crystal & symmetry & system & functional & calculated E_gap [eV] & lab value \\
\hline
SnGe₂SiO₈ & No. 10 & under biaxial strain of -1% in the (001) plane & HSE06@PBE & 3.75 & - \\
AlCuTi₂ & No. 123 & - & PW91 & 0.00 & - \\
ilmenite BiNaO₃ & No. 148 & pressure: 6 GPa & PBEsol & 1.25 & BiNaO3 (R-3) at ambient pressure: band gap 2.53 eV \\
Ge₄SSeTe₂ & No. 6 & under biaxial strain of -0.8% in the (001) plane & HSE06 & 0.69 & - \\
Mo₄NbTaP₆ & No. 8 & under biaxial strain of -3% in the (100) plane & r2SCAN & 0.00 & - \\
Mo₂TaN₃ & No. 164 & pressure: 3 GPa & SCAN & 0.00 & - \\
Sn₅SbAs₆ & No. 8 & - & PBE & 0.00 & - \\
Al₃B₄N₇ & No. 8 & pressure: 2 GPa & PBE0 & 4.73 & - \\
Na2TaO3 & C2/m & - & HSEsol & 1.74 & - \\
HgCdSTe & No. 156 & under biaxial strain of -1% in the (0001) plane & HSE06 & 0.00 & - \\
YIn₃Sc₄N₈ & No. 6 & - & mBJ & 1.90 & - \\
Sn₂Ni₃Sb₂ & No. 12 & under biaxial strain of +1% in the (001) plane & r2SCAN & 0.00 & - \\